Computed values

DFT-PBEsol predicts that a random distribution of O on the N sublattice of titanium nitride (TiN) [Fm$\bar{3}$m] (5.8 per 100 lattice sites, or 12% of the N sites) has a typical nearest-neighbor distance d(O–O) of 2.94 Å, a typical nearest-neighbor distance from O to N of 2.95 Å, a typical nearest-neighbor distance from O to Ti of 2.12 Å, a typical nearest-neighbor distance d(N–N) of 2.96 Å, a typical nearest-neighbor distance from N to Ti of 2.05 Å and a typical nearest-neighbor distance d(Ti–Ti) of 2.90 Å. DFT-PBEsol gives a random distribution of O on the N sublattice of tantalum nitride (TaN) [P$\bar{6}$m2] (2.9 per 100 lattice sites, or 6% of the N sites) a typical nearest-neighbor distance d(O–O) of 4.67 Å, a typical nearest-neighbor distance from O to N of 2.87 Å, a typical nearest-neighbor distance from O to Ta of 2.23 Å, a typical nearest-neighbor distance d(N–N) of 2.88 Å, a typical nearest-neighbor distance from N to Ta of 2.20 Å and a typical nearest-neighbor distance d(Ta–Ta) of 2.86 Å.